r²SCAN gives strontium iron germanide (SrFe₄Ge₆) [No. 121] an electrons per atom (filled shells, Fe 3d) of 6.9, a band centre from the Fermi level (filled shells, Fe 3d) of -2.30 eV, an electrons per atom (filled shells, Ge 4s) of 1.5, a band centre from the Fermi level (filled shells, Ge 4s) of -8.65 eV, an electrons per atom (filled shells, Ge 4p) of 2.8 and a band centre from the Fermi level (filled shells, Ge 4p) of -3.34 eV.